Computed values

Task: estimate the r²SCAN result for Ba7Sb3O2 (space group I4/mmm).
Answer: B_0 38 GPa

Task: estimate the r²SCAN result for Nb5Ge3C (space group P6_3/mcm).
Answer: B_0 194 GPa

Q: What does r²SCAN give for Ti4N (space group C2/m)?
A: The B_0 is 151 GPa.

Q: What does r2SCAN+rVV10 give for Gd2NCl2 (space group P-3m1)?
A: The B_0 is 43 GPa.

Task: estimate the r²SCAN result for CuMnVO4 (space group Cmcm).
Answer: B_0 123 GPa

Q: What does r2SCAN+rVV10 give for AgIn31Sn16S16 (space group P2)?
A: The B_0 is 45 GPa.

Q: What does r²SCAN give for LaCO (space group C2/m)?
A: The B_0 is 93 GPa.

Q: What does r2SCAN+U give for cubic spinel ZnIn2O4?
A: The B_0 is 157 GPa.

Q: What does r2SCAN+rVV10 give for Th2OsSi2 (space group C2/m)?
A: The B_0 is 111 GPa.

Q: What does r²SCAN give for NaZnP (space group P6_3/mmc)?
A: The B_0 is 46 GPa.

Q: What does r2SCAN+D4 give for Pt2S3 (space group C2/m)?
A: The B_0 is 56 GPa.

Q: What does r²SCAN give for ZrTaN3 (space group Ibca)?
A: The B_0 is 250 GPa.